{"formula": "scheelite-type lutetium orthovanadate", "case": "Er dopant on a vanadium site, 1 in 8", "xc": "HSE", "calculated E_LUMO − E_HOMO [eV]": 0.627, "total magnetic moment per cell [μ_B]": 5, "maximum spin magnetic moment on a single atom [μ_B]": 3.151}
{"formula": "potassium zinc antimonide (K₄ZnSb₂)", "sg": "R-3m, #166", "case": "Ga dopant on a Zn site, 1 in 4", "xc": "r²SCAN", "calculated largest energy gap near the Fermi level [eV]": 1.132, "calculated E_LUMO − E_HOMO [eV]": 0.000}